Calculated properties

## orthorhombic RuTaSc (Cmcm, #63)
DFT (r2SCAN) results
electrons per atom (filled shells, Sc 3d): 1.8
band centre from the Fermi level (filled shells, Sc 3d): -1.95 eV
electrons per atom (filled shells, Ta 5d): 4.0
band centre from the Fermi level (filled shells, Ta 5d): -2.13 eV
electrons per atom (filled shells, Ru 4d): 7.4
band centre from the Fermi level (filled shells, Ru 4d): -2.38 eV

## tetragonal RhNi$_4$Co$_4$ (I4/mmm, #139)
DFT (r2SCAN) results
unscreened plasma energy of free electrons: 6.08 eV
least unscreened plasma energy over polarisations: 5.99 eV
plasmonic quality −ε1/ε2 at 633 nm: 0.36
sunlight absorbed by an opaque piece: 29 %
daylight through a 10 nm film: 17 %
width of hyperbolic range: 0.00 eV

## hexagonal Ni$_2$SrGe (P6$_3$/mmc, #194)
DFT (r2SCAN) results
plasma frequency: 5.29 eV
rms Fermi velocity: 6.09 ×10⁵ m/s
resistivity times mean free path: 11.0 ×10⁻¹⁶ Ω m²
lowest plasma frequency: 1.66 eV
highest plasma frequency: 6.37 eV
resistivity times mean free path along best axis: 7.69 ×10⁻¹⁶ Ω m²

## hexagonal Ga$_3$RuCa$_2$ (P6$_3$/mmc, #194)
DFT (r2SCAN) results
remark: metallic, and in good metals electrons carry most of the heat
bulk over shear modulus: 1.55
longitudinal sound speed: 4.95 km/s
transverse sound speed: 2.91 km/s
mean sound speed: 3.23 km/s
Debye temperature: 359 K
minimum lattice thermal conductivity: 0.84 W/(m K)

## C10H20N2O6 (P21/c)
r²SCAN+rVV10 results
elastic constant (C44): 3.9 GPa
elastic constant (C55): 6.6 GPa
elastic constant (C66): 11.8 GPa
elastic constant (C15): -1.2 GPa
elastic constant (C25): -5.3 GPa
elastic constant (C35): 7.2 GPa

## orthorhombic FeMo$_2$W (Cmmm, #65)
DFT (r2SCAN) results
plasma frequency: 5.88 eV
rms Fermi velocity: 6.21 ×10⁵ m/s
resistivity times mean free path: 9.63 ×10⁻¹⁶ Ω m²
lowest plasma frequency: 3.09 eV
highest plasma frequency: 7.07 eV
resistivity times mean free path along best axis: 7.09 ×10⁻¹⁶ Ω m²

## orthorhombic AlAg$_3$Sr$_4$ (Pmm2, #25)
DFT (r2SCAN) results
reflectance (450 nm): 51 %
reflectance (550 nm): 63 %
reflectance (633 nm): 61 %
reflectance (650 nm): 61 %

## orthorhombic MnW$_2$VB$_4$ (Pmm2, #25)
DFT (r2SCAN) results
colour CIELAB (L*): 78
colour CIELAB (a*): -1
colour CIELAB (b*): 4
colour CIELAB (C*): 4

## rhombohedral Cs$_3$B$_{12}$H$_{12}$Cl (R$\bar{3}$m, #166)
DFT (r2SCAN) results
energy above hull: 0.0 meV/atom
cohesive energy: 4.34 eV/atom
density: 2.61 g/cm³

## monoclinic Zn$_2$Sr$_2$Sb$_3$ (C2/m, #12)
r²SCAN+rVV10 results
shear modulus: 27.2 GPa
Young's modulus: 67.9 GPa
Poisson ratio: 0.25
density: 5.59 g/cm³
hydrostatic bulk modulus: 44.3 GPa
universal anisotropy index: 0.36

## monoclinic CuRbAsCl$_6$ (C2, #5)
r²SCAN+rVV10 shifted to the HSE06 gap results
computed onset above band gap: 0.03 eV
onset of direct absorption at 10 per μm: 4.81 eV
direct absorption at 589 nm: 0.00 per μm
efficiency of an ideal solar cell 0.5 μm thick by direct absorption: 11.0 %

## Au7Zn2Ga (C2/c)
DFT (r2SCAN) results
states at Fermi level with spin-orbit coupling: 0.27 per eV per atom

## monoclinic InSbSe (Cm, #8)
r²SCAN+rVV10 results
electrons per atom (filled shells, In 5s): 1.1
band centre from the valence band top (filled shells, In 5s): -5.47 eV
electrons per atom (filled shells, In 5p): 1.6
electrons per atom (filled shells, Sb 5s): 1.7
band centre from the valence band top (filled shells, Sb 5s): -8.34 eV
electrons per atom (filled shells, Sb 5p): 3.2

## Rb2Np3O8(TeO3)2 (P-1)
r²SCAN+U results
largest spin moment within a sphere: 0.84 μB

## Rb2WS4 (Pnma)
r²SCAN+rVV10 shifted to the HSE06 gap results
refractive index at long wavelengths: 2.20
electronic permittivity: 4.84
refractive index at 589 nm: 2.39
birefringence at long wavelengths: 0.024
birefringence at 589 nm: 0.047
Abbe number: 6.9

## Mn2BrCl4 (Fdd2)
r²SCAN+U+rVV10 results
net moment: 0.0 μB per atom